Relaxed structures from a DFT study of Ag substituting for Cu at the coincidence interface of Al-terminated θ-CuAl2(001) with two sheets of graphene

They can include metastable forms and reference structures, such as a clean host or a free molecule. Learned potentials proposed many of the starting structures, and made any amorphous part.

A periodic cell (AgAl64Cu31), relaxed in r2SCAN+rVV10:
96
Lattice="11.9776 0 0 0 11.9776 0 0 0 9.5793" pbc="T T T"
Al 5.042 8.025 -0.001
Al 3.958 11.012 0
Cu 5.99 -0.001 1.195
Cu 3.005 3.004 1.195
Cu 8.973 3.004 1.195
Cu 0.002 5.988 1.195
Cu 5.99 5.988 1.195
Cu 3.004 8.974 1.196
Cu 8.973 8.973 1.195
Ag 0.001 11.976 1.195
Al 3.957 0.964 2.391
Al 9.867 0.976 2.446
Al 6.939 2.042 2.395
Al 0.978 2.111 2.447
Al 5.042 3.952 2.392
Al 11.012 3.956 2.391
Al 2.044 5.041 2.397
Al 8.025 5.041 2.393
Al 3.954 6.936 2.392
Al 9.935 6.937 2.395
Al 0.967 8.021 2.391
Al 6.936 8.024 2.391
Al 5.04 9.935 2.395
Al 11.001 9.867 2.447
Al 2.112 11.001 2.448
Al 8.022 11.013 2.391
Cu 5.989 0 3.591
Cu 3.016 3.003 3.595
Cu 8.976 3.013 3.595
Cu -0.001 5.989 3.59
Cu 5.988 5.989 3.59
Cu 3.005 8.963 3.595
Cu 8.963 8.974 3.595
Cu 0.001 0 3.652
Al 2.059 0.954 4.795
Al 8.023 0.963 4.791
Al 5.045 2.043 4.789
Al 11.023 2.058 4.796
Al 0.963 3.954 4.79
Al 6.938 3.95 4.787
Al 3.953 5.039 4.788
Al 9.935 5.043 4.787
Al 2.042 6.935 4.787
Al 8.025 6.938 4.787
Al 5.042 8.026 4.789
Al 11.015 8.023 4.791
Al 0.955 9.918 4.794
Al 6.934 9.933 4.788
Al 3.957 11.014 4.791
Al 9.921 11.022 4.796
Cu 0.001 -0.001 5.985
Cu 5.99 -0.001 5.985
Cu 3.001 3 5.985
Cu 8.977 3 5.985
Cu 0.001 5.988 5.984
Cu 5.99 5.988 5.985
Cu 3 8.978 5.985
Cu 8.977 8.978 5.985
Al 3.955 0.961 7.177
Al 9.919 0.953 7.174
Al 6.936 2.042 7.182
Al 0.956 2.058 7.175
Al 5.041 3.95 7.181
Al 11.015 3.954 7.179
Al 2.045 5.043 7.182
Al 8.027 5.04 7.183
Al 3.952 6.937 7.183
Al 9.935 6.934 7.181
Al 0.964 8.023 7.179
Al 6.938 8.026 7.181
Al 5.043 9.935 7.183
Al 11.022 9.919 7.175
Al 2.059 11.023 7.175
Al 8.022 11.015 7.18
Cu -0.001 0 8.319
Cu 5.988 0 8.379
Cu 3.005 3.014 8.374
Cu 8.964 3.001 8.374
Cu 0 5.988 8.379
Cu 5.989 5.989 8.38
Cu 3.016 8.974 8.375
Cu 8.975 8.961 8.374
Al 2.109 0.978 9.523
Al 11.003 2.111 9.524
Al 0.976 9.864 9.522
Al 9.867 11 9.523
Al 8.02 0.964 9.578
Al 5.042 2.043 9.575
Al 0.966 3.955 9.577
Al 6.937 3.952 9.577
Al 3.955 5.041 9.577
Al 9.936 5.039 9.574
Al 2.043 6.938 9.574
Al 8.024 6.935 9.577
Al 11.012 8.021 9.578
Al 6.937 9.934 9.573

A periodic cell (AgAl60C80Cu29), relaxed in r2SCAN+rVV10 with the first 58 atoms held:
170
Lattice="5.9905 5.9905 0 -11.981 5.9905 0 -0.4196 -0.4196 19.7198" pbc="T T T"
C -1.664 1.918 14.944
C -3.055 2.309 14.935
C 0.729 2.502 14.941
C -0.66 2.914 14.92
C -5.859 3.106 14.927
C -7.25 3.51 14.918
C -1.061 4.307 14.917
C -2.451 4.716 14.936
C -7.655 4.902 14.927
C -9.041 5.315 14.938
C -0.06 5.302 14.94
C -5.254 5.507 14.93
C 3.722 5.499 14.941
C 2.335 5.91 14.925
C -2.864 6.102 14.932
C -4.254 6.506 14.918
C -9.45 6.704 14.92
C -10.842 7.105 14.925
C 1.934 7.302 14.92
C -8.452 7.706 14.935
C 0.545 7.71 14.938
C -4.659 7.897 14.932
C -6.044 8.309 14.936
C -2.257 8.504 14.942
C -8.843 9.097 14.944
C -6.454 9.7 14.917
C -7.846 10.1 14.92
C -5.459 10.701 14.94
C -1.261 0.516 14.996
C 1.737 3.51 14.996
C -3.456 3.708 14.985
C -4.858 4.113 14.963
C 1.332 4.911 14.953
C -6.648 5.902 14.963
C -11.84 6.102 14.953
C -0.46 6.701 14.998
C -1.862 7.109 14.981
C -7.053 7.305 14.985
C -3.652 8.898 14.981
C -4.059 10.301 14.998
Cu -1.098 0.675 17.244
Cu 1.895 3.673 17.244
Cu -3.961 3.789 17.232
Cu -6.971 6.799 17.232
Cu -0.973 6.787 17.231
Cu -3.974 9.788 17.231
Al -3.086 1.701 18.49
Al -6.033 2.825 18.484
Al -0.11 2.755 18.494
Al -7.935 4.728 18.484
Al -1.942 4.727 18.487
Al 3.975 4.66 18.494
Al -10.982 5.792 18.486
Al -4.933 5.828 18.483
Al 1.022 5.769 18.486
Al -9.06 7.675 18.49
Al -3.03 7.73 18.478
Al -6.034 8.819 18.487
Al 1.422 2.117 1.131
Al -1.542 3.206 1.114
Al -5.628 5.131 1.077
Al 0.346 5.115 1.107
Al -8.64 6.236 1.09
Al -2.637 6.227 1.092
Al 3.341 6.197 1.13
Al -4.53 8.128 1.091
Al 1.47 8.115 1.092
Al -7.548 9.218 1.097
Al -1.535 9.229 1.095
Al -5.649 11.114 1.121
Cu -0.609 1.17 2.345
Cu -3.58 4.17 2.278
Cu 2.388 4.162 2.314
Cu -6.588 7.176 2.264
Cu -0.586 7.17 2.27
Cu -3.597 10.178 2.281
Al -5.616 3.216 3.448
Al -7.552 5.137 3.446
Al -4.549 6.203 3.439
Al -2.632 8.139 3.441
Al -2.617 2.141 3.52
Al 0.367 3.182 3.542
Al -1.544 5.126 3.454
Al 4.415 5.152 3.54
Al -10.567 6.205 3.52
Al 1.444 6.208 3.471
Al -8.631 8.124 3.468
Al -5.636 9.217 3.452
Cu -6.576 7.161 4.637
Cu -0.61 7.181 4.643
Cu -3.59 4.176 4.668
Cu 2.393 4.17 4.715
Cu -3.592 10.163 4.67
Cu -0.601 1.174 4.792
Al -4.557 2.122 5.808
Al -5.645 5.111 5.797
Al 0.323 5.134 5.809
Al -8.62 6.226 5.805
Al -2.659 6.225 5.786
Al -4.529 8.112 5.784
Al -7.512 9.206 5.805
Al -1.539 9.23 5.805
Al 1.473 2.145 5.932
Al -1.578 3.247 5.907
Al 3.317 6.199 5.931
Al -5.606 11.087 5.908
Cu -3.623 4.188 7.114
Cu -6.559 7.142 7.051
Cu -0.63 7.199 7.06
Cu -3.561 10.146 7.117
Cu 2.398 4.174 7.173
Ag -0.598 1.179 7.485
Al -5.685 3.243 8.084
Al 0.263 3.518 8.148
Al 4.536 4.828 8.146
Al -7.493 5.117 8.086
Al -1.655 5.26 8.143
Al -4.53 6.242 8.063
Al -8.505 8.148 8.145
Al -2.679 8.076 8.054
Al -5.529 9.074 8.145
Al -2.936 2.1 8.154
Al -10.244 6.241 8.155
Al 1.314 6.186 8.151
C -1.23 0.586 11.62
C -2.622 0.989 11.618
C 1.165 1.186 11.616
C -0.227 1.589 11.618
C 2.168 2.189 11.621
C -3.028 2.382 11.61
C -4.422 2.788 11.616
C -0.632 2.981 11.617
C -2.024 3.386 11.611
C -7.221 3.581 11.633
C 1.765 3.581 11.623
C -8.613 3.985 11.625
C 0.372 3.986 11.621
C -4.826 4.18 11.625
C 4.161 4.18 11.619
C -6.218 4.584 11.635
C 2.768 4.584 11.622
C -2.429 4.779 11.611
C -3.822 5.184 11.62
C 5.165 5.184 11.617
C -9.017 5.378 11.616
C -0.032 5.378 11.622
C -10.411 5.783 11.608
C -1.425 5.783 11.616
C -6.622 5.977 11.629
C 2.365 5.977 11.619
C -8.014 6.381 11.621
C 0.971 6.381 11.616
C -4.226 6.576 11.625
C -5.618 6.98 11.624
C -1.83 7.176 11.626
C -3.222 7.58 11.629
C -8.419 7.774 11.619
C 0.566 7.775 11.618
C -0.827 8.18 11.627
C -6.023 8.373 11.616
C -7.416 8.778 11.62
C -3.626 8.972 11.624
C -5.019 9.377 11.612
C -5.424 10.77 11.612
Cu -1.041 0.732 19.638
Cu 1.95 3.729 19.627
Cu -3.994 3.764 19.603
Cu -6.996 6.765 19.598
Cu -1.003 6.762 19.604
Cu -4.001 9.757 19.607

A periodic cell (AgAl60C80Cu29), relaxed in r2SCAN+rVV10 with the first 58 atoms held:
170
Lattice="5.9905 5.9905 0 -11.981 5.9905 0 -0.4196 -0.4196 19.7198" pbc="T T T"
C -1.664 1.918 14.944
C -3.055 2.309 14.935
C 0.729 2.502 14.941
C -0.66 2.914 14.92
C -5.859 3.106 14.927
C -7.25 3.51 14.918
C -1.061 4.307 14.917
C -2.451 4.716 14.936
C -7.655 4.902 14.927
C -9.041 5.315 14.938
C -0.06 5.302 14.94
C -5.254 5.507 14.93
C 3.722 5.499 14.941
C 2.335 5.91 14.925
C -2.864 6.102 14.932
C -4.254 6.506 14.918
C -9.45 6.704 14.92
C -10.842 7.105 14.925
C 1.934 7.302 14.92
C -8.452 7.706 14.935
C 0.545 7.71 14.938
C -4.659 7.897 14.932
C -6.044 8.309 14.936
C -2.257 8.504 14.942
C -8.843 9.097 14.944
C -6.454 9.7 14.917
C -7.846 10.1 14.92
C -5.459 10.701 14.94
C -1.261 0.516 14.996
C 1.737 3.51 14.996
C -3.456 3.708 14.985
C -4.858 4.113 14.963
C 1.332 4.911 14.953
C -6.648 5.902 14.963
C -11.84 6.102 14.953
C -0.46 6.701 14.998
C -1.862 7.109 14.981
C -7.053 7.305 14.985
C -3.652 8.898 14.981
C -4.059 10.301 14.998
Cu -1.098 0.675 17.244
Cu 1.895 3.673 17.244
Cu -3.961 3.789 17.232
Cu -6.971 6.799 17.232
Cu -0.973 6.787 17.231
Cu -3.974 9.788 17.231
Al -3.086 1.701 18.49
Al -6.033 2.825 18.484
Al -0.11 2.755 18.494
Al -7.935 4.728 18.484
Al -1.942 4.727 18.487
Al 3.975 4.66 18.494
Al -10.982 5.792 18.486
Al -4.933 5.828 18.483
Al 1.022 5.769 18.486
Al -9.06 7.675 18.49
Al -3.03 7.73 18.478
Al -6.034 8.819 18.487
Al 1.45 2.098 1.1
Al -1.545 3.214 1.087
Al -5.632 5.141 1.101
Al 0.347 5.113 1.097
Al -8.612 6.218 1.121
Al -2.647 6.237 1.089
Al 3.332 6.199 1.104
Al -4.542 8.132 1.119
Al 1.463 8.123 1.087
Al -7.535 9.201 1.113
Al -1.535 9.229 1.102
Al -5.635 11.097 1.107
Cu -0.598 1.162 2.279
Cu 2.403 4.148 2.292
Cu -3.59 4.182 2.274
Cu -6.578 7.171 2.333
Cu -0.589 7.171 2.263
Cu -3.584 10.167 2.303
Al -2.629 2.14 3.447
Al -5.627 3.221 3.446
Al -1.552 5.128 3.44
Al 1.448 6.191 3.446
Al 0.373 3.199 3.463
Al 4.442 5.114 3.467
Al -7.548 5.156 3.525
Al -10.533 6.206 3.472
Al -4.563 6.202 3.507
Al -8.597 8.124 3.523
Al -2.63 8.123 3.456
Al -5.609 9.179 3.529
Cu -0.577 7.153 4.631
Cu -0.604 1.175 4.656
Cu -3.581 4.167 4.661
Cu 2.405 4.164 4.686
Cu -3.579 10.156 4.7
Cu -6.577 7.162 4.78
Al -4.517 2.114 5.776
Al 1.434 2.115 5.822
Al -1.53 3.23 5.808
Al 0.355 5.105 5.807
Al -2.615 6.216 5.798
Al 3.34 6.215 5.806
Al -1.504 9.197 5.791
Al -5.651 11.11 5.811
Al -5.595 5.087 5.889
Al -8.657 6.196 5.917
Al -4.499 8.124 5.907
Al -7.56 9.226 5.915
Cu -0.556 7.137 7.041
Cu -0.618 1.203 7.082
Cu -3.55 4.152 7.104
Cu 2.382 4.181 7.144
Cu -3.567 10.151 7.149
Ag -6.584 7.152 7.465
Al -2.671 2.089 8.064
Al -5.498 3.061 8.145
Al 0.289 3.266 8.085
Al -7.419 4.806 8.124
Al -1.517 5.139 8.102
Al 4.405 5.203 8.12
Al -4.252 6.236 8.134
Al 1.469 6.245 8.073
Al -2.507 8.135 8.123
Al -10.659 6.142 8.162
Al -8.931 8.055 8.151
Al -5.66 9.45 8.155
C -1.245 0.648 11.632
C -2.637 1.052 11.625
C 1.151 1.249 11.631
C -0.241 1.652 11.63
C 2.154 2.251 11.629
C -3.041 2.445 11.615
C -4.435 2.85 11.613
C -0.646 3.044 11.624
C -2.038 3.449 11.616
C -7.235 3.644 11.635
C 1.75 3.644 11.63
C -8.628 4.048 11.63
C 0.358 4.048 11.626
C -4.84 4.244 11.622
C 4.146 4.243 11.626
C -6.232 4.647 11.633
C 2.754 4.647 11.627
C -2.443 4.842 11.611
C -3.836 5.247 11.617
C 5.15 5.246 11.632
C -9.032 5.441 11.623
C -0.046 5.44 11.62
C -10.426 5.846 11.624
C -1.439 5.845 11.614
C -6.636 6.04 11.627
C 2.35 6.039 11.622
C -8.029 6.444 11.621
C 0.957 6.444 11.615
C -4.241 6.64 11.625
C -5.633 7.043 11.624
C -1.844 7.239 11.626
C -3.237 7.643 11.632
C -8.434 7.837 11.619
C 0.552 7.837 11.615
C -0.841 8.242 11.627
C -6.038 8.435 11.619
C -7.43 8.841 11.62
C -3.64 9.035 11.63
C -5.034 9.44 11.621
C -5.439 10.833 11.63
Cu -1.039 0.728 19.614
Cu 1.956 3.726 19.617
Cu -4 3.767 19.601
Cu -6.994 6.762 19.623
Cu -1.005 6.763 19.601
Cu -3.996 9.755 19.615

A periodic cell (AgAl60C80Cu29), relaxed in r2SCAN+rVV10 with the first 58 atoms held:
170
Lattice="5.9905 5.9905 0 -11.981 5.9905 0 -0.4196 -0.4196 19.7198" pbc="T T T"
C -1.664 1.918 14.944
C -3.055 2.309 14.935
C 0.729 2.502 14.941
C -0.66 2.914 14.92
C -5.859 3.106 14.927
C -7.25 3.51 14.918
C -1.061 4.307 14.917
C -2.451 4.716 14.936
C -7.655 4.902 14.927
C -9.041 5.315 14.938
C -0.06 5.302 14.94
C -5.254 5.507 14.93
C 3.722 5.499 14.941
C 2.335 5.91 14.925
C -2.864 6.102 14.932
C -4.254 6.506 14.918
C -9.45 6.704 14.92
C -10.842 7.105 14.925
C 1.934 7.302 14.92
C -8.452 7.706 14.935
C 0.545 7.71 14.938
C -4.659 7.897 14.932
C -6.044 8.309 14.936
C -2.257 8.504 14.942
C -8.843 9.097 14.944
C -6.454 9.7 14.917
C -7.846 10.1 14.92
C -5.459 10.701 14.94
C -1.261 0.516 14.996
C 1.737 3.51 14.996
C -3.456 3.708 14.985
C -4.858 4.113 14.963
C 1.332 4.911 14.953
C -6.648 5.902 14.963
C -11.84 6.102 14.953
C -0.46 6.701 14.998
C -1.862 7.109 14.981
C -7.053 7.305 14.985
C -3.652 8.898 14.981
C -4.059 10.301 14.998
Cu -1.098 0.675 17.244
Cu 1.895 3.673 17.244
Cu -3.961 3.789 17.232
Cu -6.971 6.799 17.232
Cu -0.973 6.787 17.231
Cu -3.974 9.788 17.231
Al -3.086 1.701 18.49
Al -6.033 2.825 18.484
Al -0.11 2.755 18.494
Al -7.935 4.728 18.484
Al -1.942 4.727 18.487
Al 3.975 4.66 18.494
Al -10.982 5.792 18.486
Al -4.933 5.828 18.483
Al 1.022 5.769 18.486
Al -9.06 7.675 18.49
Al -3.03 7.73 18.478
Al -6.034 8.819 18.487
Al 1.443 2.098 1.098
Al -1.544 3.212 1.088
Al -5.635 5.137 1.086
Al 0.337 5.122 1.098
Al -8.622 6.215 1.118
Al -2.644 6.239 1.09
Al 3.33 6.206 1.101
Al -4.537 8.136 1.119
Al 1.454 8.122 1.093
Al -7.539 9.207 1.097
Al -1.543 9.23 1.122
Al -5.633 11.098 1.122
Cu -0.6 1.159 2.288
Cu -3.591 4.181 2.264
Cu 2.39 4.157 2.275
Cu -6.583 7.171 2.298
Cu -0.6 7.18 2.284
Cu -3.588 10.168 2.337
Al -2.626 2.135 3.445
Al -1.552 5.142 3.449
Al 1.427 6.206 3.449
Al -5.635 3.224 3.454
Al 0.354 3.197 3.457
Al -7.57 5.146 3.526
Al 4.436 5.117 3.461
Al -10.548 6.187 3.52
Al -4.546 6.215 3.458
Al -8.628 8.119 3.464
Al -2.627 8.149 3.516
Al -5.6 9.193 3.527
Cu -3.581 4.161 4.636
Cu 2.383 4.183 4.648
Cu -0.598 1.17 4.678
Cu -6.588 7.169 4.695
Cu -0.598 7.171 4.676
Cu -3.591 10.162 4.783
Al -4.534 2.112 5.787
Al 1.451 2.146 5.812
Al -1.529 3.224 5.802
Al -5.633 5.097 5.793
Al 0.331 5.12 5.812
Al -2.648 6.197 5.804
Al 3.34 6.232 5.795
Al -7.546 9.237 5.8
Al -8.621 6.251 5.909
Al -4.556 8.08 5.909
Al -1.522 9.178 5.91
Al -5.663 11.141 5.91
Cu -3.564 4.139 7.048
Cu -0.604 1.2 7.133
Cu 2.364 4.208 7.064
Cu -0.589 7.14 7.131
Cu -6.591 7.164 7.142
Ag -3.594 10.156 7.471
Al -2.66 2.116 8.074
Al -5.512 3.132 8.129
Al 0.331 3.272 8.088
Al -7.267 5.05 8.136
Al -1.541 5.077 8.09
Al 4.325 5.203 8.131
Al 1.488 6.259 8.065
Al -10.462 6.517 8.137
Al -2.716 7.804 8.138
Al -5.91 9.271 8.141
Al -4.613 6.05 8.159
Al -8.571 8.276 8.16
C -0.36 1.352 11.622
C -1.753 1.756 11.622
C 0.643 2.356 11.626
C -4.553 2.551 11.622
C -5.946 2.956 11.623
C -2.157 3.151 11.623
C -3.55 3.554 11.623
C 0.239 3.749 11.626
C -1.154 4.153 11.627
C -6.351 4.348 11.631
C 2.634 4.348 11.622
C -7.743 4.752 11.623
C 1.242 4.752 11.621
C -3.954 4.947 11.626
C -5.348 5.351 11.628
C 3.638 5.351 11.622
C -10.543 5.546 11.622
C -1.558 5.546 11.622
C -11.937 5.95 11.623
C -2.952 5.95 11.628
C -8.148 6.146 11.622
C 0.838 6.146 11.618
C -9.541 6.55 11.626
C -0.555 6.55 11.619
C -5.752 6.745 11.626
C 3.234 6.744 11.626
C -7.144 7.149 11.625
C 1.842 7.149 11.624
C -3.356 7.343 11.627
C -4.748 7.747 11.625
C -9.945 7.942 11.632
C -0.959 7.942 11.619
C -2.353 8.347 11.621
C -7.548 8.542 11.626
C -8.943 8.946 11.626
C -5.152 9.141 11.622
C -6.545 9.545 11.628
C -2.757 9.74 11.622
C -4.148 10.144 11.623
C -6.949 10.937 11.626
Cu -1.04 0.726 19.615
Cu 1.95 3.727 19.612
Cu -3.998 3.767 19.599
Cu -6.995 6.763 19.61
Cu -1.007 6.767 19.608
Cu -3.998 9.755 19.629

A periodic cell (Al60C80Cu30), relaxed in r2SCAN+rVV10 with the first 58 atoms held:
170
Lattice="5.9905 5.9905 0 -11.981 5.9905 0 -0.4196 -0.4196 19.7198" pbc="T T T"
C -1.664 1.918 14.944
C -3.055 2.309 14.935
C 0.729 2.502 14.941
C -0.66 2.914 14.92
C -5.859 3.106 14.927
C -7.25 3.51 14.918
C -1.061 4.307 14.917
C -2.451 4.716 14.936
C -7.655 4.902 14.927
C -9.041 5.315 14.938
C -0.06 5.302 14.94
C -5.254 5.507 14.93
C 3.722 5.499 14.941
C 2.335 5.91 14.925
C -2.864 6.102 14.932
C -4.254 6.506 14.918
C -9.45 6.704 14.92
C -10.842 7.105 14.925
C 1.934 7.302 14.92
C -8.452 7.706 14.935
C 0.545 7.71 14.938
C -4.659 7.897 14.932
C -6.044 8.309 14.936
C -2.257 8.504 14.942
C -8.843 9.097 14.944
C -6.454 9.7 14.917
C -7.846 10.1 14.92
C -5.459 10.701 14.94
C -1.261 0.516 14.996
C 1.737 3.51 14.996
C -3.456 3.708 14.985
C -4.858 4.113 14.963
C 1.332 4.911 14.953
C -6.648 5.902 14.963
C -11.84 6.102 14.953
C -0.46 6.701 14.998
C -1.862 7.109 14.981
C -7.053 7.305 14.985
C -3.652 8.898 14.981
C -4.059 10.301 14.998
Cu -1.098 0.675 17.244
Cu 1.895 3.673 17.244
Cu -3.961 3.789 17.232
Cu -6.971 6.799 17.232
Cu -0.973 6.787 17.231
Cu -3.974 9.788 17.231
Al -3.086 1.701 18.49
Al -6.033 2.825 18.484
Al -0.11 2.755 18.494
Al -7.935 4.728 18.484
Al -1.942 4.727 18.487
Al 3.975 4.66 18.494
Al -10.982 5.792 18.486
Al -4.933 5.828 18.483
Al 1.022 5.769 18.486
Al -9.06 7.675 18.49
Al -3.03 7.73 18.478
Al -6.034 8.819 18.487
Al 1.436 2.109 1.109
Al -1.546 3.215 1.099
Al -5.63 5.134 1.088
Al 0.341 5.122 1.109
Al -8.628 6.227 1.101
Al -2.636 6.23 1.101
Al 3.328 6.206 1.109
Al -4.53 8.125 1.101
Al 1.458 8.124 1.102
Al -7.543 9.212 1.099
Al -1.533 9.225 1.109
Al -5.642 11.104 1.109
Cu -0.608 1.169 2.295
Cu -3.587 4.179 2.286
Cu 2.388 4.163 2.295
Cu -6.582 7.173 2.285
Cu -0.592 7.174 2.292
Cu -3.587 10.169 2.292
Al -2.631 2.142 3.474
Al -5.62 3.212 3.477
Al 0.36 3.202 3.483
Al -7.549 5.142 3.477
Al -1.558 5.143 3.478
Al 4.423 5.132 3.483
Al -10.549 6.203 3.478
Al -4.553 6.207 3.468
Al 1.433 6.203 3.478
Al -8.62 8.131 3.473
Al -2.625 8.137 3.475
Al -5.62 9.202 3.476
Cu -0.597 1.173 4.691
Cu -3.59 4.174 4.681
Cu 2.393 4.173 4.691
Cu -6.587 7.171 4.68
Cu -0.598 7.172 4.69
Cu -3.59 10.164 4.69
Al -4.538 2.127 5.845
Al 1.452 2.126 5.849
Al -1.538 3.226 5.839
Al -5.645 5.119 5.83
Al 0.344 5.124 5.849
Al -8.636 6.223 5.843
Al -2.648 6.22 5.845
Al 3.345 6.222 5.85
Al -4.54 8.113 5.843
Al -7.532 9.22 5.838
Al -5.64 11.108 5.849
Al -1.542 9.216 5.853
Cu -0.59 1.176 7.142
Cu -3.591 4.17 7.128
Cu 2.397 4.181 7.141
Cu -6.591 7.17 7.127
Cu -0.602 7.172 7.145
Cu -3.59 10.16 7.143
Al -2.661 2.107 8.098
Al -5.665 3.257 8.096
Al 0.321 3.256 8.098
Al -7.505 5.098 8.096
Al -1.52 5.094 8.097
Al 4.479 5.091 8.098
Al -4.54 6.22 8.102
Al -10.484 6.253 8.094
Al 1.484 6.264 8.095
Al -8.656 8.104 8.098
Al -2.703 8.063 8.088
Al -5.667 9.236 8.098
C -0.362 1.424 11.614
C -1.754 1.828 11.616
C 0.642 2.427 11.616
C -4.554 2.623 11.617
C -5.948 3.027 11.616
C -2.158 3.222 11.617
C -3.551 3.626 11.617
C 0.237 3.821 11.618
C -1.155 4.225 11.62
C -6.352 4.42 11.622
C 2.633 4.42 11.615
C -7.745 4.824 11.616
C 1.241 4.823 11.615
C -3.956 5.019 11.617
C -5.349 5.423 11.618
C 3.636 5.423 11.616
C -10.545 5.618 11.614
C -1.56 5.618 11.615
C -11.939 6.022 11.615
C -2.953 6.022 11.619
C -8.149 6.218 11.617
C 0.837 6.218 11.614
C -9.542 6.622 11.62
C -0.556 6.622 11.614
C -5.753 6.816 11.617
C 3.232 6.816 11.621
C -7.146 7.221 11.617
C 1.84 7.22 11.621
C -3.357 7.414 11.621
C -4.75 7.819 11.619
C -9.946 8.014 11.621
C -0.96 8.014 11.613
C -2.354 8.418 11.613
C -7.55 8.614 11.617
C -8.944 9.017 11.616
C -5.154 9.212 11.615
C -6.547 9.617 11.62
C -2.758 9.812 11.613
C -4.15 10.215 11.614
C -6.951 11.009 11.618
Cu -1.041 0.731 19.619
Cu 1.95 3.729 19.619
Cu -3.998 3.766 19.607
Cu -6.994 6.763 19.605
Cu -1.005 6.763 19.612
Cu -3.997 9.755 19.612

A periodic cell (AgAl60C80Cu29), relaxed in r2SCAN+rVV10 with the first 58 atoms held:
170
Lattice="5.9905 5.9905 0 -11.981 5.9905 0 -0.4196 -0.4196 19.7198" pbc="T T T"
C -1.664 1.918 14.944
C -3.055 2.309 14.935
C 0.729 2.502 14.941
C -0.66 2.914 14.92
C -5.859 3.106 14.927
C -7.25 3.51 14.918
C -1.061 4.307 14.917
C -2.451 4.716 14.936
C -7.655 4.902 14.927
C -9.041 5.315 14.938
C -0.06 5.302 14.94
C -5.254 5.507 14.93
C 3.722 5.499 14.941
C 2.335 5.91 14.925
C -2.864 6.102 14.932
C -4.254 6.506 14.918
C -9.45 6.704 14.92
C -10.842 7.105 14.925
C 1.934 7.302 14.92
C -8.452 7.706 14.935
C 0.545 7.71 14.938
C -4.659 7.897 14.932
C -6.044 8.309 14.936
C -2.257 8.504 14.942
C -8.843 9.097 14.944
C -6.454 9.7 14.917
C -7.846 10.1 14.92
C -5.459 10.701 14.94
C -1.261 0.516 14.996
C 1.737 3.51 14.996
C -3.456 3.708 14.985
C -4.858 4.113 14.963
C 1.332 4.911 14.953
C -6.648 5.902 14.963
C -11.84 6.102 14.953
C -0.46 6.701 14.998
C -1.862 7.109 14.981
C -7.053 7.305 14.985
C -3.652 8.898 14.981
C -4.059 10.301 14.998
Cu -1.098 0.675 17.244
Cu 1.895 3.673 17.244
Cu -3.961 3.789 17.232
Cu -6.971 6.799 17.232
Cu -0.973 6.787 17.231
Cu -3.974 9.788 17.231
Al -3.086 1.701 18.49
Al -6.033 2.825 18.484
Al -0.11 2.755 18.494
Al -7.935 4.728 18.484
Al -1.942 4.727 18.487
Al 3.975 4.66 18.494
Al -10.982 5.792 18.486
Al -4.933 5.828 18.483
Al 1.022 5.769 18.486
Al -9.06 7.675 18.49
Al -3.03 7.73 18.478
Al -6.034 8.819 18.487
Al 1.445 2.097 1.099
Al -1.54 3.21 1.087
Al -5.632 5.136 1.085
Al 0.341 5.119 1.097
Al -8.62 6.214 1.119
Al -2.642 6.238 1.088
Al 3.334 6.203 1.104
Al -4.535 8.135 1.118
Al 1.459 8.12 1.089
Al -7.536 9.206 1.098
Al -1.54 9.229 1.119
Al -5.631 11.097 1.123
Cu -0.595 1.157 2.291
Cu -3.585 4.178 2.26
Cu 2.396 4.153 2.279
Cu -6.579 7.171 2.299
Cu -0.594 7.176 2.278
Cu -3.585 10.167 2.336
Al -2.62 2.131 3.445
Al -5.629 3.221 3.446
Al -1.543 5.136 3.442
Al 1.436 6.2 3.447
Al 0.363 3.191 3.463
Al -7.564 5.144 3.524
Al 4.442 5.113 3.466
Al -10.542 6.185 3.522
Al -4.539 6.213 3.454
Al -8.621 8.115 3.47
Al -2.621 8.146 3.509
Al -5.595 9.191 3.529
Cu -3.572 4.158 4.629
Cu -0.593 1.166 4.684
Cu 2.393 4.177 4.656
Cu -6.577 7.163 4.698
Cu -0.588 7.165 4.664
Cu -3.582 10.158 4.78
Al -4.526 2.106 5.777
Al 1.457 2.141 5.823
Al -1.522 3.221 5.802
Al -5.621 5.09 5.788
Al 0.342 5.114 5.809
Al -2.637 6.194 5.797
Al 3.348 6.224 5.804
Al -7.532 9.231 5.808
Al -8.61 6.245 5.915
Al -4.544 8.08 5.908
Al -1.506 9.175 5.897
Al -5.649 11.139 5.916
Cu -3.557 4.134 7.036
Cu -0.603 1.2 7.142
Cu 2.376 4.197 7.079
Cu -0.575 7.133 7.11
Cu -6.573 7.152 7.147
Ag -3.572 10.159 7.467
Al -2.672 2.108 8.066
Al -5.477 3.098 8.142
Al 0.313 3.291 8.083
Al -7.223 5.021 8.128
Al -1.559 5.098 8.1
Al 4.36 5.176 8.125
Al -4.567 6.069 8.133
Al 1.488 6.245 8.067
Al -2.675 7.822 8.132
Al -10.473 6.506 8.154
Al -8.566 8.243 8.155
Al -5.88 9.25 8.152
C -1.415 0.656 11.628
C -2.807 1.059 11.626
C 0.981 1.255 11.624
C -0.411 1.659 11.627
C 1.984 2.258 11.632
C -3.211 2.452 11.618
C -4.605 2.857 11.614
C -0.815 3.051 11.625
C -2.208 3.455 11.618
C -7.406 3.651 11.627
C 1.581 3.65 11.632
C -8.798 4.055 11.625
C 0.188 4.054 11.627
C -5.01 4.25 11.626
C 3.976 4.249 11.628
C -6.402 4.654 11.632
C 2.584 4.654 11.628
C -2.613 4.848 11.613
C -4.006 5.253 11.62
C 4.98 5.253 11.624
C -9.202 5.447 11.619
C -0.216 5.447 11.619
C -10.595 5.852 11.614
C -1.609 5.852 11.611
C -6.806 6.046 11.629
C 2.181 6.046 11.622
C -8.199 6.45 11.622
C 0.787 6.45 11.613
C -4.411 6.646 11.627
C -5.803 7.05 11.627
C -2.015 7.245 11.619
C -3.407 7.65 11.628
C -8.604 7.844 11.625
C 0.382 7.844 11.611
C -1.011 8.249 11.618
C -6.207 8.443 11.621
C -7.6 8.848 11.626
C -3.81 9.042 11.626
C -5.203 9.447 11.617
C -5.608 10.839 11.619
Cu -1.039 0.725 19.616
Cu 1.952 3.727 19.614
Cu -3.997 3.767 19.597
Cu -6.994 6.762 19.61
Cu -1.005 6.766 19.605
Cu -3.996 9.754 19.629
